With HSE06, we obtain for Mg3Hf2TiIr3Ga3 (Imm2) a density ρ of 11.11 g/cm^3, a mean NN distance of 2.682 Å, an a of 4.462 Å, a b of 13.37 Å, a lattice parameter c of 6.330 Å and a mean separation ⟨d⟩ between titanium and its 8 closest neighbors of 2.660 Å.

Calculations on Pt2Al (Cmc21) with r2SCAN yield a lowest zone-center optical phonon frequency (negative if imaginary) of 40.39 cm^-1.

With PBEsol, we obtain for ordered CdS0.2Se0.6Te0.2 (R3m) (-1.2% uniaxial strain along [11-20]) a lowest zone-center optical phonon frequency (negative if imaginary) of 21.19 cm^-1.

Calculations on K2OsO2BrCl3 (Fmm2) with PBEsol yield a maximum zone-centre vibrational frequency of the computational cell of 915.9 cm^-1.

With r2SCAN, we obtain for Pd3Si2 (R-3m) an average volume per atom of 14.3 A^3/atom.

With PBEsol, we obtain for TiNb5N3 (Cm) an average volume per atom of 13.0 A^3/atom.

Calculations on Cs2PdH4 (P42/mnm) (+1.2% uniaxial strain along [001]) with B3PW91 yield a calculated VBM–CBM gap of 4.61 eV.

Calculations on ordered MnFe2Al0.5In2.5 (I4/mmm) with PBEsol yield an enthalpy of formation of 0.22 eV atom⁻¹.

With PBEsol, we obtain for BaInSiH (P3m1) an enthalpy of formation of -0.40 eV atom⁻¹.

Calculations on half-Heusler TaIrGe with PBEsol yield a lowest zone-center optical phonon frequency (negative if imaginary) of 180.8 cm^-1, a mean clamped-ion dielectric constant of 18.41, a mean long-wavelength refractive index of 4.290 and an optical birefringence (extraordinary minus ordinary) of 0.000.

With N12, we obtain for MgRh2Si (Fm-3m) an electronic DOS in a window of about ±0.2 eV centered on the Fermi energy of 0.374 states/eV per atom and an average Fermi velocity of 4.225 10⁵ m/s.

Calculations on YScF6 (Fm-3m) (on the lattice of YGaF6) with HSE06 yield a mean NN distance of 1.979 Å and an average distance from the Sc site to its 6 nearest neighbors of 1.962 Å.

Calculations on Zr3VN2 (Amm2) with r2SCAN yield an electronic DOS in a window of about ±0.2 eV centered on the Fermi energy of 0.521 states/eV per atom, a direction-averaged ωp of 3.179 eV and a bulk resistivity × MFP, directional mean of 17.46 10⁻¹⁶ Ω m².

With r2SCAN, we obtain for ZnIn4As4S (R3m) (remark: without LO-TO splitting) a highest Γ-point phonon frequency of 306 cm^-1.

With HSE06, we obtain for dicopper tin trisulfide (Cmc21) a me* of 0.15 m0.

Calculations on LaAl2LuO6 (P3m1) with mTASK yield a harmonic mean of the directional hole effective masses of 1.686 m0.